Simulation summary

According to DFT-r2SCAN, SrSc2Pt3 (space group Pnma) has a formation energy of -1.08 eV/atom. At the DFT-r2SCAN level, a neutral O vacancy in Bi5Ir2O12 (space group C2/m) shows a change of the net moment by a vacancy of 0.53 μB. According to DFT-r2SCAN, monoclinic Cu₁₆La₇O₃₂Y(100) surface (space group #5) has a surface energy of 1.27 J/m2. According to G0W0 from HSE06 with spin-orbit coupling, monoclinic HgTe₃Zn₂ (space group #9) (start: HSE06) has a computed band gap of 1.52 eV. According to DFT-HSE06, tetragonal Cd₂GeS₄ (space group #82) has a computed least direct gap of 2.80 eV and a computed band gap with spin-orbit coupling of 2.78 eV. At the DFT-r2SCAN level, monoclinic NbO₆SnTa(100) surface (space group #9) shows a surface energy of 0.51 J/m2. According to r2SCAN+rVV10, tetragonal AgAlCd₂Te₄(102) surface (space group #121) has an ionization potential of 5.46 eV. At the DFT-HSE06 level, tetragonal AlCuOS (space group #129) shows a computed least direct gap of 1.69 eV.